According to DFT (r2SCAN), a neutral Zr vacancy in NbZrCN in P3m1 (supercell size: 36 atoms) has an average outward displacement of the defect's nearest neighbors of 0.081 Å and a maximum host-atom displacement of 0.104 Å. According to hybrid DFT (HSE06), a (100) film of YRh2B2C (about 8 Å thick) (remark: doubtful) has a WF of 4.29 eV.